When the reaction O-H* + O-ZrCl3* → (O)2ZrCl2* + HCl (later ligand exchange; following O-H* + ZrCl4 → O-ZrCl3* + HCl; the grafted Zr is bonded to one O and one OH of the surface) on a-SiO$_{2}$ surface, OH coverage 4.1 nm⁻² (surface cell area 1.45 nm²) is calculated with r2SCAN+rVV10 (remark: one patch of a glass that a learned potential made; the saddle may be that of another motion), the Bader charge of the reacting Zr atom at the transition state is 2.54 e and the Bader charge of the reacting Cl atom at the transition state is -0.45 e.

When the ligand transfer F* + Hacac → acac* + HF, which hands acac to a top Zr atom (originally bonded to 6 F) on β-ZrF$_{4}$($\bar{1}$11) surface (surface unit cell of 1.80 nm²) is calculated with r2SCAN+rVV10, the Bader charge of the reacting Zr atom at the transition state is 2.89 e, the Bader charge of the reacting F atom at the transition state is -0.72 e and the Bader charge of the reacting H atom at the transition state is 0.69 e.

When the ligand transfer F* + SiHCl(CH3)2 → Cl* + SiHF(CH3)2, which hands Cl to a top Zr atom (originally bonded to 5 F and 3 O) on fluorinated ($\bar{1}$11)-oriented slab of monoclinic ZrO$_{2}$ with 18.0 × 10¹⁴ fluorine atoms per cm² (surface unit cell of 1.33 nm²) is calculated with r2SCAN+rVV10 (remark: the starting site has a lower form; the surface is metastable, as it has a lower form), the Bader charge of the reacting Zr atom at the transition state is 2.75 e, the Bader charge of the reacting F atom at the transition state is -0.83 e, the Bader charge of the reacting Si atom at the transition state is 2.86 e and the Bader charge of the reacting Cl atom at the transition state is -0.64 e.